Simulation summary

formula & symmetry & case & functional & remark & result \\
\hline
orthorhombic K$_{2}$CuAs & Cmcm, #63 & p-type carriers & r²SCAN + SOC & The undoped crystal's own electrons and holes change the coefficient by 10 μV/K or more up to 10¹⁸ per cm³ at 900 K, and the second set's often at heavier doping and lower temperature too. Those values hang on the gap, and on giving electrons and holes the same relaxation time. r2SCAN usually makes a gap too narrow. HSE06 gives these bands a gap of 1.87 eV & highest power factor normalised by the relaxation time at 300 K 10 ×10¹⁰ W/(m K² s); highest power factor normalised by the relaxation time at 600 K 19 ×10¹⁰ W/(m K² s); highest power factor normalised by the relaxation time at 900 K 24 ×10¹⁰ W/(m K² s) \\
orthorhombic Ba$_{2}$MnSe$_{3}$ & Pnma, #62 & temp. 600 K & r²SCAN+rVV10 & - & κ$_{L}$ along a 0.85 W/(m·K); κ$_{lat}$ (b axis) 1.3 W/(m·K); lattice part of the thermal conductivity along c 0.77 W/(m·K) \\
orthorhombic Ca$_{2}$HfO$_{4}$ & Pbca, #61 & temp. 300 K & DFT-r2SCAN & - & median free path of the heat carriers 32 nm; median group velocity of heat-carrying phonons 2.9 km s⁻¹; median phonon scattering time for heat-carrying modes 11 ps \\
NiS6F2 & C2/m & - & r²SCAN+rVV10 and r²SCAN & - & dimensionless Fröhlich coupling strength for electrons 0.982; electron polaron binding energy 25 meV; electron effective mass including polaronic renormalisation 1.5 m_e; mean LO phonon frequency ω$_{LO}$ 26 meV \\
orthorhombic BaZn$_{2}$As$_{2}$ & Fddd, #70 & temp. 300 K & r²SCAN+rVV10 & - & κ$_{L}$ along a 2.0 W/(m·K); κ$_{lat}$ (b axis) 1.9 W/(m·K); lattice part of the thermal conductivity along c 1.7 W/(m·K) \\
orthorhombic V$_{3}$SiC & Cmcm, #63 & - & DFT-r2SCAN & - & average on-site harmonic force constant for vanadium 238 N/m; average on-site harmonic force constant for silicon 226 N/m; average on-site harmonic force constant for carbon 286 N/m \\
KSb(PO4)2 & R-3 & electrons & r²SCAN + SOC & - & Seebeck coefficient S at T = 300 K and doping concentration 1e+18 cm⁻³ -490 μV/K; Seebeck coefficient S at T = 300 K and doping concentration 1e+19 cm⁻³ -295 μV/K; Seebeck coefficient S at T = 300 K and doping concentration 1e+20 cm⁻³ -124 μV/K; Seebeck coefficient S at T = 300 K and doping concentration 1e+21 cm⁻³ -26 μV/K \\
NaMnCrF6 & P321 & at 600 K & r²SCAN+U & - & lattice thermal conductivity κ$_{L}$ of an individual 100 nm crystallite along the a axis 1.4 W/(m·K); b-axis κ$_{ph}$ within one 100 nm crystallite 1.4 W/(m·K); single-grain lattice thermal conductivity κ$_{l}$ (c axis, 100 nm grain) 1.0 W/(m·K) \\